Q: What does r2SCAN give for Zr2FeRh (space group P4/mmm)?
A: The formation energy is -0.48 eV/atom.

Task: estimate the WC result for Cu2ZrAs2 (space group P-3m1, #164).
Answer: formation energy -0.48 eV/atom

Task: estimate the r2SCAN result for Hg2ZnSSe2 (space group Imm2, #44).
Answer: formation energy -0.45 eV/atom

Task: estimate the r2SCAN result for Pt4Pd3In (space group I4/mmm, #139).
Answer: formation energy -0.25 eV/atom

Task: estimate the r2SCAN result for LaRuIrGa2 (space group I-4m2, #119).
Answer: formation energy -0.68 eV/atom

Task: estimate the PBEsol result for CuNiSn4 (space group P4/mmm, #123).
Answer: formation energy -0.12 eV/atom

Task: estimate the r2SCAN result for HfGeSe4 (space group I41/a, #88).
Answer: formation energy -0.70 eV/atom

Task: estimate the r2SCAN result for HgPt3Al8 (space group Pm-3m, #221).
Answer: formation energy -0.73 eV/atom

Task: estimate the HSE06 result for HfCr5Ga2 (space group P-4m2, #115).
Answer: formation energy 0.75 eV/atom

Q: What does r2SCAN give for In2CuO4 (space group I4/mmm)?
A: The formation energy is -1.05 eV/atom.

Q: What does rMS-RPBEl give for Mg2SeTe (space group P3m1, #156)?
A: The formation energy is -1.07 eV/atom.

Q: What does PBEsol give for TaHfC2 (space group R3m)?
A: The formation energy is -0.60 eV/atom.